According to DFT (r2SCAN), Fe2 N1 Nb4 [#227] has a niobium 4d density of states at the Fermi energy per eV per niobium atom of 0.57, an iron 3d density of states at the Fermi energy per eV per iron atom of 0.76 and a nitrogen 2p density of states at the Fermi energy per eV per nitrogen atom of 0.055.
At the DFT (r2SCAN) level, Au1 Ba1 In2 [#63] shows a volume-normalized absorption cross section of a small nanosphere in water (400–700 nm) of 17 μm²/μm³ and a volume-normalized absorption cross section of a small nanosphere in water (700–1350 nm) of 6.2 μm²/μm³.